Calculations on an ordered alloy with S substituting for 1 of 8 P atoms in InP (F-43m, No. 216) (charge-neutral In8P7S cell with F-43m symmetry, under [111] uniaxial tensile stress, remaining stresses zero) with r²SCAN yield a true stress σ at a tensile strain of 1% of 0.72 GPa, a true stress σ at a tensile strain of 2.5% of 1.90 GPa, a true stress σ at a tensile strain of 5% of 4.02 GPa, a true stress σ at a tensile strain of 7.5% of 6.05 GPa, a true stress σ at a tensile strain of 10% of 7.87 GPa and a true stress σ at a tensile strain of 12.5% of 9.33 GPa.

Calculations on BAs (F-43m, No. 216) (uniaxial strain ⊥ (100), zero transverse strain) with r²SCAN yield a true stress σ at a tensile strain of 36% of 51.0 GPa and a true stress σ at a tensile strain of 39% of 49.5 GPa.

Calculations on Co (P63/mmc, No. 194) (stretched along [10-11], otherwise unconstrained) with GGA-PBEsol yield a true stress σ at a tensile strain of 8.8% of -2.80 GPa and a true stress σ at a tensile strain of 10% of -7.48 GPa.

With r²SCAN, we obtain for LiF (Fm-3m, No. 225) (stretched along [111], otherwise unconstrained) (remark: past the first instability in r2SCAN) a true stress σ at a tensile strain of 32.5% of 34.4 GPa, a true stress σ at a tensile strain of 35% of 35.6 GPa, a true stress σ at a tensile strain of 37.5% of 36.5 GPa, a true stress σ at a tensile strain of 40% of 37.2 GPa, a true stress σ at a tensile strain of 42.5% of 37.8 GPa and a true stress σ at a tensile strain of 45% of 38.1 GPa.

Calculations on an ordered alloy with Li substituting for 1 of 16 Ru atoms in Ru (P63/mmc, No. 194) (charge-neutral Ru15Li cell with P-6m2 symmetry, under [0001] uniaxial tensile stress, remaining stresses zero) with r²SCAN (remark: run without spin, though a magnetic state lies lower at the highest stress) yield a true stress σ at a tensile strain of 1% of 4.75 GPa, a true stress σ at a tensile strain of 2.5% of 11.3 GPa, a true stress σ at a tensile strain of 5% of 20.5 GPa, a true stress σ at a tensile strain of 7.5% of 26.7 GPa, a true stress σ at a tensile strain of 10% of 29.3 GPa and a true stress σ at a tensile strain of 12.5% of 30.7 GPa.

Calculations on Mo5Si3 (I4/mcm, No. 140) (W5Si3 prototype, [100] tensile loading, all other stresses zero) with GGA-PBEsol yield a true stress σ at a tensile strain of 1% of 3.52 GPa, a true stress σ at a tensile strain of 2.5% of 8.21 GPa, a true stress σ at a tensile strain of 5% of 14.5 GPa, a true stress σ at a tensile strain of 7.5% of 19.1 GPa, a true stress σ at a tensile strain of 10% of 22.3 GPa and a true stress σ at a tensile strain of 12.5% of 24.3 GPa.

With r²SCAN, we obtain for AlTi (P4/mmm, No. 123) (L1₀ structure, [110] tensile loading, all other stress components relaxed) a true stress σ at a tensile strain of 1% of 1.63 GPa, a true stress σ at a tensile strain of 2.5% of 3.86 GPa and a true stress σ at a tensile strain of 5% of 6.75 GPa.

With GGA-PBEsol, we obtain for ZrN (Fm-3m) (under a constant hydrostatic pressure of 8 GPa, in tension along [111], other stresses relaxed, stress and strain counted from the hydrostatic state) (remark: past the first instability in r2SCAN) a true stress σ at a tensile strain of 37.5% of 101.0 GPa, a true stress σ at a tensile strain of 40% of 102.9 GPa, a true stress σ at a tensile strain of 42.5% of 103.4 GPa, a true stress σ at a tensile strain of 45% of 102.3 GPa and a true stress σ at a tensile strain of 47.5% of 99.7 GPa.